Calculated properties

Task: estimate the LAK + Boltzmann transport with a constant mean free path result for KAu5 (space group P6/mmm) (r2SCAN structure) (remark: the same calculation in r2SCAN missed its lab check).
Answer: normal Hall coefficient at 295 K (low field along a, negative for n-type conduction) -2.06 ×10⁻¹⁰ m³/C, low-field ordinary R_H (295 K, H ∥ c) -4.05 ×10⁻¹⁰ m³/C and directional mean of the ordinary Hall coefficient for ω_cτ ≪ 1 at 295 K (R_H < 0 for electrons) -2.72 ×10⁻¹⁰ m³/C

Q: What does r2SCAN+rVV10 give for bis(cyclopentadienyl)ruthenium adsorbed on a full inhibitor layer of ethanol (bound by EtOH → C2H5O* + ½ H2; 6.7 per nm²) on clean TiN(100) (1.78 nm² supercell) (remark: not checked against measurements)?
A: The adsorption energy for molecular (undissociated) adsorption, negative if favorable is -0.50 eV.

Q: What does transition-state theory on ωB97M-V//r2SCAN+rVV10 give for bis(ethylcyclopentadienyl)ruthenium adsorbed on β-Si3N4(0001) surface terminated with 6.0 OH nm⁻² and 6.0 NH nm⁻² (10 Pa gas pressure, 1.50 nm² cell) (remark: not checked against measurements; the slab has a lower form)?
A: The log10 of the equilibrium fractional coverage by the intact molecule at 250 °C, ignoring reactions is -5.4.

Task: estimate the DFT-PBEsol result for the band of the Si-O stretch of O bonded to Hf and Si (mixed with the Hf-O stretch of O bonded to Hf and Si; motion of the slab's own bonds; one mode per cell) at the reacting site after the step O-H* + HfCp(NMe2)3 → O-Hf(C5H5)(NMe2)2* + HNMe2 on α-cristobalite SiO2(101) with 4.9 single silanols per nm² (1.6 nm² cell) (remark: the product may have lower forms).
Answer: mean bond distance of the stretching bonds 1.612 Å

Q: What does r2SCAN+rVV10 give for cerium-doped HfO2 in the polar Pca2_1 phase, Ce on 3.12% of cation sites (stress-free, Hf31CeO64 SQS supercell, one configuration)?
A: The average Bader charge of Ce is 2.41 e, the average Bader charge of Hf is 2.73 e and the average Bader charge of O is -1.36 e.

Task: estimate the DFT-r2SCAN result for a Ga atom (bonded to 5 O at 1.90 to 2.11 Å) in amorphous InGaZnO4 generated with a cooling rate of 270 K/ps (non-defective cell, melt-quench realization 4) (remark: such values missed their lab check; a learned potential made the glass).
Answer: nuclear quadrupole coupling constant C_Q of ⁷¹Ga -11.1 MHz and η (EFG) 0.33

Q: What does rev-vdW-DF2 give for a single aluminum atom substituted into the copper lattice 5.4 Å beneath the (100) face?
A: The height of Al relative to the top atomic plane of the clean surface is -5.33 Å, the off-site relaxation distance of aluminum is 0.03 Å, the Al–Cu nearest-neighbour distance is 2.56 Å, the net Bader charge of Al is 1.53 e and the maximum host-atom displacement is 0.08 Å.

Task: estimate the ωB97X-D3(BJ) result for gaseous Al(O2CH) (name: (formato)aluminium).
Answer: ZPVE 0.628 eV, min. harmonic vib. freq. 165 cm-1 and ω_max (harmonic) 3084 cm-1

Task: estimate the optB88-vdW//rev-vdW-DF2 result for *CH3CH2C(C)O + *O → *CH3CHC(C)O + *OH on Mo(321) (remark: not checked against measurements).
Answer: ΔE of reaction with adsorbates at infinite separation 0.58 eV

Task: estimate the DFT-r2SCAN result for substitutional N on the O site in amorphous In-Ga-O (In:Ga = 3:1) (O site with Ga–O = 1.85 Å and In–O = 2.17, 2.31, 2.32 Å before defect formation) (remark: a learned potential made the glass; not checked against measurements, and a related check on crystals missed; one site in one model; includes a lasting rearrangement of the glass).
Answer: transition level ε(+/-) measured from the VBM 0.77 eV

Task: estimate the r2SCAN+rVV10//rev-vdW-DF2 result for the surface reaction HCOOH(ad) → HCOO(ad) + H(ad) on ethylbenzene-modified Ru(0001) (1.3 molecules nm⁻²) (1.59 nm² cell, PhEt: ethylbenzene) (remark: not checked against measurements).
Answer: ΔE of reaction with adsorbates at infinite separation -1.40 eV

Task: estimate the r2SCAN+rVV10 result for a Pca2_1 Hf0.5Zr0.5O2 (111) slab in vacuum (5 cation layers) (polar c axis, alternating Hf and Zr planes, 4 O adsorbed as peroxide on each surface per 45 Å² cell) (remark: not checked against measurements).
Answer: energy of the parent bulk crystal relative to the bulk monoclinic (P21/c) phase 38.7 meV per cation, vacuum level of the positively polarized surface relative to the negatively polarized surface -1.11 eV and IP − IP_bare (each from the bulk valence band edge and averaged over both faces) 0.71 eV